DFT results

With revPBE, we obtain for hexagonal diamond Si a lowest zone-center optical phonon frequency (negative if imaginary) of 107.4 cm⁻¹.
Calculations on Al2Y (Fd-3m, cubic) with r²SCAN yield a V/N of 20.2 A^3/atom.
With GGA-PBE, we obtain for Co9Ho2Sn6Tb (P-62m, hexagonal) a heat of formation of -0.21 eV per atom.
With r2SCANh, we obtain for CO2Ti2 (I-4m2, tetragonal) a calculated min. direct gap of 1.808 eV.
With rVV10, we obtain for CdMgS2 (P-6m2, hexagonal) a crystallographic density Dx of 3.094 g/cm³, a mean nearest-neighbour distance of 2.454 Å, a length of lattice vector a of 4.223 Å, a lattice parameter c of 13.96 Å and a Mg-site bond length averaged over the 3 nearest neighbours of 2.452 Å.
Calculations on Ge3Hf3N8 (Cc, monoclinic) with GGA-PBE (remark: doubtful) yield a heat of formation of -0.69 eV per atom.
Calculations on CdTiO3 (Pnma) with r²SCAN (remark: doubtful: it includes the strain energy of another functional's geometry) yield a heat of formation of -2.55 eV per atom. In experiments on CdTiO3 (phase not stated), the formation enthalpy is -1231.8 kJ/mol (298 K).
With rev-vdW-DF2, we obtain for GeO2Sn (Cmc21, orthorhombic) (at 3 gigapascals) a V/N of 15.2 A^3/atom.
With r²SCAN, we obtain for CsGeBr3 (Pm-3m) (on the lattice of CsSnBr3) a me* of 0.20 m₀.
Calculations on Au3In2Sn2 (C2/m, monoclinic) (constrained to the In2Cu3Sn2 lattice) with GGA-PBE yield a mean nearest-neighbour distance of 2.774 Å and an Au-site bond length averaged over the 6 nearest neighbours of 2.808 Å.
With PET-OMat-S (machine-learned potential), we obtain for AsBInN (R3m, rhombohedral) (constrained to the InBNP lattice) a bulk modulus of 156 GPa.
With BLYP, we obtain for O2Ti (P42/nmc, tetragonal) a calculated electronic band gap of 2.51 eV. Experimentally, O2Ti (phase not stated) has a band gap of 3.05 eV (above 800 K).